{"compound": "Si3GeO8", "space_group": "No. 47", "method": "r2SCAN", "calculated band gap [eV]": 4.87}